DFT results

HfZr2CN2 in Immm, neutral C vacancy, 30-atom cell by GGA-PBE → mean outward shift of the defect site's first shell of neighbours 0.088 Å, largest shift of a host atom 0.095 Å
Ge₃Si₄Sn₃ in R3m, #160 by PET-OMAD-S (machine-learned potential) → bulk modulus 61 GPa
intermetallic Li₃LaAg₄ in Im3̄m, #229 by GGA-PBEsol → formation energy -0.04 eV/atom
Cd₂SSe in P3m1, #156, (112̄0)-oriented surface, 6.4 Å thick by DFT-LDA → electron affinity 4.30 eV